Computed values

Within GGA-PBEsol, the (0 1 0) face of monoclinic Al6 Ni1 Ti1 [C2/m, No. 12] (9.8 Å film) is found to have a surface formation energy of 1.5 J m⁻².

The (110) surface of pyrite PdN2 [Pa-3] (3.4 Å film) was studied in r²SCAN (remark: doubtful: a label or description may not fit the structure that was computed), where its surface formation energy equals 0.0 J m⁻².

The (1 1 0) face of XA-type Fe2CoSi (5.9 Å film) was studied in optB88-vdW (remark: doubtful: it includes the strain energy of another functional's geometry), where its surface formation energy equals 2.5 J m⁻².

The (11-20) face of rhombohedral La1 Mg1 Pd4 Sc2 [R-3m, No. 166] (11.4 Å film) was studied in GGA-PBEsol, where its surface formation energy equals 1.3 J m⁻².

Within PET-OMAD-S (machine-learned potential), the (0001) surface of Pt2In3 [P-3m1] (11.1 Å film) is found to have a surface formation energy of 1.0 J m⁻².

The (1 1 0) face of monoclinic Al5 Ga4 Zn1 [P2/m, No. 10] (6.1 Å film) was studied in HSEsol (remark: doubtful: it includes the strain energy of another functional's geometry), where its surface formation energy equals 0.8 J m⁻².

The (10-10) face of hexagonal Mo1 Si1 V1 [P-62m, No. 189] (11.5 Å film) was studied in HSE (remark: doubtful: it includes the strain energy of another functional's geometry), where its surface formation energy equals 2.7 J m⁻².

Within HSE, the (1 0 0) face of tetragonal Au1 Ni1 Pd1 Ti1 [I-4m2, No. 119] (9.6 Å film) (remark: doubtful: it includes the strain energy of another functional's geometry) is found to have a surface formation energy of 2.0 J m⁻².